DFT results

Within HSE06, SmHgW2O8 (P-1) (remark: 4f levels left out) is found to have a theoretical band gap of 3.9 eV. Within r²SCAN+U, Li2Mn2OF6 (P-1) is found to have a density of 3.58 g/cm³ and an energy above competing phases of 23 meV/atom. Within r²SCAN, Ag4AsPS6 (Cm) is found to have a formation energy of -0.2 eV/atom. CaP4 (P21/c) was studied in r²SCAN, where its formation energy equals -0.6 eV/atom. Within r²SCAN, TiTaB2 (Pmmm) is found to have a magnetic moment of 0.0 μB/atom. AgUS3 (R-3) was studied in an independent-particle absorption spectrum (r²SCAN, shifted to HSE06's gap), where its theoretical height of the onset of absorption above the band gap equals 0.09 eV, its birefringence at 589 nm equals 0.133 and its refractive index at 589 nm equals 3.57. Ta3Al3C (Fd-3m) was studied in r²SCAN, where its share of the positive part of the expansion at 300 K that modes with a negative Grüneisen parameter cancel, by r2SCAN equals 0.00 %, its mean linear thermal expansion at 300 K in the full quasi-harmonic approximation by r2SCAN equals 7.4 10⁻⁶/K and its thermal stress on silicon for each kelvin (from the expansion by r2SCAN) equals 1.85 MPa/K. Within HSE06 with spin-orbit coupling where it matters, PtSnTe2Cl2 (R-3m) is found to have an electron effective mass of 0.47 m_e.